Computed values

r2SCAN predicts that As substituting for Si at the CoSi2(001)/Si(001) interface with a half monolayer of Co (areal density 1.69 × 10¹⁴ cm⁻²) (remark: a nearly equal site gives another shift; the contact is strongly strained; an idealized interface; this method failed its lab check) has a relative energy E_rel on an interior Si lattice site (main interface site taken as zero) of 0.71 eV, an energy change on moving the dopant from the main interface site to the Si lattice site in the seventh atomic layer on the Si side of 0.60 eV, a dopant energy on the Si lattice site in the third Si atomic layer from the interface, relative to the primary interface site of 0.19 eV, an E_rel (substitutional, Si atomic layer 2, main interface site = 0) of 0.06 eV, a site preference energy for Si substitution in the interface, measured from the main interface site of 0.24 eV and a ΔE vs. main interface site (Si site, atomic layer 1 of Si) of 0.00 eV.
r2SCAN predicts that Na as an interstitial at the interface of GaAs on Ge(001) (1.55×10¹⁴ per cm²) has a ΔE (interstitial in Ge bulk minus main interface site) of 0.09 eV, an energy of an interstitial at the interface relative to the main interface site of 0.00 eV and an E(interstitial in GaAs bulk) − E(main interface site) of 0.19 eV.
r2SCAN gives F as an interstitial at the interface of TiSi(111) on Si(001) (1.12×10¹⁴ per cm²) (remark: another sort of site lies lower; a nearly equal site gives another shift; an idealized interface; this method failed its lab check) a ΔE (interstitial in Si bulk minus main interface site) of 1.95 eV, an energy of an interstitial at the interface relative to the main interface site of 0.00 eV, a site preference energy for Si substitution in the interface, measured from the main interface site of -0.39 eV, an energy for Si-site substitution in the TiSi interior with respect to the main interfacial site of 2.06 eV and an E(interstitial in TiSi bulk) − E(main interface site) of 2.67 eV.
r2SCAN gives Br as an interstitial at the interface of Si0.5Ge0.5 on Si(001) (1.69×10¹⁴ per cm²) (remark: the alloy is an ordered stand-in) a ΔE (interstitial in Si bulk minus main interface site) of 0.17 eV, an energy of an interstitial at the interface relative to the main interface site of 0.00 eV and an E(interstitial in Si0.5Ge0.5 bulk) − E(main interface site) of -0.02 eV.
r2SCAN gives O in place of C at the interface of TiC(111) on 4H-SiC(0001) (3.05×10¹⁴ per cm²) (remark: a lone dopant may differ; an idealized interface; this method failed its lab check on Si and Ge) a relative energy of the dopant on a bulk-like C site in 4H-SiC, referenced to the main interface site of 3.63 eV, a ΔE(X_C, layer 6 of 4H-SiC), referenced to the main interface site of 3.62 eV, a ΔE(X_C, 4th atomic layer of 4H-SiC) vs. main interface site of 3.80 eV, a relative energy of a dopant substituting for C in the 2nd atomic layer of 4H-SiC (main interface site = 0) of 2.05 eV, an energy at the C site in the second atomic layer of TiC relative to the main interface site of 0.00 eV and an energy for C-site substitution in the TiC interior with respect to the main interfacial site of -0.60 eV.
HSE06 gives Ge- or Si-site Se at the SiO2-on-Si0.75Ge0.25(001) interface (areal density 1.66 × 10¹⁴ cm⁻²) (remark: another sort of site lies lower; energies inside the oxide are probably several eV too high; a lone dopant may differ; an idealized interface; this method failed its lab check) an energy for Ge-site substitution in the Si0.75Ge0.25 interior with respect to the main interfacial site of 0.82 eV, a solute energy measured from the principal interface site (substitutional for Ge, third Si0.75Ge0.25 atomic plane) of 0.00 eV, an energy at the Si site in the second atomic layer of Si0.75Ge0.25 relative to the main interface site of 0.07 eV, a site preference energy for O substitution in the interface, measured from the main interface site of -1.26 eV and an energy for Si-site substitution in the SiO2 interior with respect to the main interfacial site of 7.63 eV.
HSE06 predicts that As substituting for Si at the Mo(110)/4H-SiC(0001) interface (areal density 1.22 × 10¹⁴ cm⁻²) (remark: a lone dopant may differ; an idealized interface; the same calculation in r2SCAN failed its lab check on Si and Ge) has a relative energy of the dopant on a bulk-like Si site in 4H-SiC, referenced to the main interface site of 2.31 eV, a relative energy of the substitutional impurity on the Si site in the third atomic layer of 4H-SiC, referenced to the main interface site of 1.22 eV and a substitutional site energy at Si in the 4H-SiC atomic layer nearest the interface, measured from the main interface site of 0.00 eV.
HSE06 predicts that antimony occupying Ge or Si lattice sites at the interface of germanium on (111)-oriented silicon (areal density 1.95 × 10¹⁴ cm⁻²) has a relative energy E_rel on an interior Si lattice site (main interface site taken as zero) of -0.03 eV, a dopant energy on the Si lattice site in the third Si atomic layer from the interface, relative to the primary interface site of 0.00 eV, a ΔE vs. main interface site (Si site, atomic layer 1 of Si) of 0.02 eV and a relative energy E_rel on an interior Ge lattice site (main interface site taken as zero) of 0.24 eV.